| compound | space group | case | functional | result |
|---|---|---|---|---|
| diplatinum silicide | P63/mmc | - | PBEsol | density of states within about 0.2 eV of the Fermi energy 0.406 states/eV per atom |
| Sc5Co4Ge | P4/mmm | - | HSE03 | density of states within about 0.2 eV of the Fermi energy 0.336 states/eV per atom; spin polarization near the Fermi level -2.68 %; maximum site-projected spin moment 1.659 Bohr magnetons |
| MoWCo4Ni2 | Cmmm | -1.2% biaxial strain in the (010) plane | HSE06 | density of states within about 0.2 eV of the Fermi energy 0.513 states/eV per atom; strain energy Es 4.202 meV per atom; half-trace of the in-plane stress tensor (compression negative) -4.828 GPa |
| Y2AgCd | P4/mmm | +2.4% biaxial strain in the (001) plane | mBEEF | density of states within about 0.2 eV of the Fermi energy 0.669 states/eV per atom; average Fermi velocity 4.352 10⁵ m/s; half-trace of the in-plane stress tensor (compression negative) 2.462 GPa |
| LuScSi | I4/mmm | - | PBEsol | density of states within about 0.2 eV of the Fermi energy 1.209 states/eV per atom |
| AgCu2Bi4 | R-3m | at 3 GPa | HSE06 | density of states within about 0.2 eV of the Fermi energy 0.375 states/eV per atom |
| TaNbAu8 | P4/m | - | HSEsol | density of states within about 0.2 eV of the Fermi energy 0.574 states/eV per atom |
| LaCoAl6 | P4/mmm | - | HSE03 | density of states within about 0.2 eV of the Fermi energy 0.372 states/eV per atom; arithmetic mean of the Voigt and Reuss shear moduli 55.40 GPa; aggregate Young's modulus Y (VRH) 138.1 GPa; elastic stiffness coefficient c11 157.6 GPa; elastic stiffness coefficient c12 57.05 GPa; elastic stiffness coefficient c13 55.38 GPa |
| RhCu3 | I4/mmm | - | MS-B86bl | density of states within about 0.2 eV of the Fermi energy 0.696 states/eV per atom; average Fermi velocity 2.167 10⁵ m/s |
| Y3Ni2AgAl3 | P-62m | - | r²SCAN | density of states within about 0.2 eV of the Fermi energy 0.675 states/eV per atom |
| CaCrF6 | R-3 | - | PBEsol | density of states within about 0.2 eV of the Fermi energy 0.945 states/eV per atom; spin polarization near the Fermi level 100 %; maximum site-projected spin moment 1.892 Bohr magnetons |
| Nb5C4N | R-3m | - | PBEsol | density of states within about 0.2 eV of the Fermi energy 0.379 states/eV per atom; arithmetic mean of the Voigt and Reuss shear moduli 204.8 GPa; aggregate Young's modulus Y (VRH) 506.4 GPa; elastic stiffness coefficient c11 592.7 GPa; elastic stiffness coefficient c12 160.8 GPa; elastic stiffness coefficient c13 209.2 GPa |
| hexagonal Co2Ge | P63/mmc | - | SCAN | density of states within about 0.2 eV of the Fermi energy 0.861 states/eV per atom |
| NbMoInC | P-3m1 | - | rev-vdW-DF2 | density of states within about 0.2 eV of the Fermi energy 0.543 states/eV per atom |
| SrZn2InGe | I4mm | - | PBEsol | density of states within about 0.2 eV of the Fermi energy 0.222 states/eV per atom |
| Cr3Si-type Ti3Pt | - | - | PBEsol | density of states within about 0.2 eV of the Fermi energy 1.229 states/eV per atom |